{"compound": "β-Si3N4", "system": "substitutional boron impurity at the nitrogen site, Wyckoff position 2c, coordinated by 3 Si at an average distance of 1.73 Å", "method": "DFT-r2SCAN", "Bader charge of the B atom (defect charge +2) [e]": -0.55, "Bader charge of the B atom (defect charge +1) [e]": -1.17, "Bader charge of the B atom (defect charge 0) [e]": -1.77, "Bader charge of the B atom (defect charge -1) [e]": -2.53, "Bader charge of the B atom (defect charge -2) [e]": -2.98}